DFT results

crystal	space group	case	method	result
Au2Ag3Sb	P4/mmm, no. 123	-	r2SCAN+rVV10	net moment 0.00 μB/atom
hexagonal delafossite ScCuO2	-	temperature: 300	HSE06	lattice thermal conductivity in its best direction at 300 K by the Boltzmann equation in HSE06 49.37 W/(m K); mean lattice thermal conductivity with one isotope of each element at 300 K by the Boltzmann equation in HSE06 33.36 W/(m K); share of the heat-carrying phonons' scattering that is by four-phonon collisions at 300 K by the Boltzmann equation in HSE06 8.1 %; free path beyond which half of the heat is carried at 300 K by the Boltzmann equation in HSE06 135.1 nm; lattice thermal conductivity along a at 300 K by the Boltzmann equation in HSE06 23.99 W/(m K); lattice thermal conductivity along b at 300 K by the Boltzmann equation in HSE06 23.99 W/(m K)
PaBi6Sr8SbO24	P-1, no. 2	-	HSE06	net moment 0.00 μB/atom
Cd3Li	Pm-3m, no. 221	-	LDA	energy of formation -0.19 eV/atom
Al12SrO19	P6_3mc, no. 186	-	r2SCAN	bulk modulus 206 GPa
V3Co2BeN	Fd-3m	-	a learned potential, quasi-harmonic to first order, on a structure that the potential relaxed and DFT didn't	mean linear thermal expansion at 300 K by a learned potential 8.6 10⁻⁶/K; mean linear thermal expansion from 300 to 1000 K by a learned potential 9.8 10⁻⁶/K; mean Grüneisen parameter at 300 K by a learned potential 1.73; thermal pressure coefficient at 300 K by a learned potential 5.66 MPa/K; thermal expansion along a at 300 K by a learned potential 8.6 10⁻⁶/K; thermal expansion along b at 300 K by a learned potential 8.6 10⁻⁶/K
Ni2CaSi2	I4/mmm, no. 139	-	r2SCAN	volume 15.1 Å³/atom
Te2SO7	Pmn21	-	r2SCAN, of the electrons alone, at long wavelengths	refractive index 1.929; birefringence 0.030
Li5CoN4	P4/m	-	r2SCAN	bulk modulus 116 GPa
Ir5Si3	Pbam	-	r2SCAN	shear modulus 100 GPa; Young's modulus 265 GPa
PbCa2SiO4I2	P-1, no. 2	-	r2SCAN+rVV10	density 4.89 g/cm³; energy above competing phases 60 meV/atom; cohesive energy 5.18 eV/atom
ZrScLaBaO6	Pc, no. 7	-	r2SCAN	computed band gap 4.00 eV